| formula | space group | theory | remark | formation energy [eV per atom] |
|---|---|---|---|---|
| SnGe | P63mc | DFT (PBEsol) | - | 0.04 |
| VWO5 | I4mm | DFT (PBEsol) | doubtful: it includes the strain energy of another functional's geometry | -2.08 |
| AgLaSeTe | R3m | PBE+D3(BJ) | doubtful: the cell's symmetry or starting geometry may have kept it from a lower structure | -1.08 |
| potassium lead tin iodide K2PbSnI6 | P4/mmm | PET-MAD-S 1.6 (machine-learned potential) | - | -1.13 |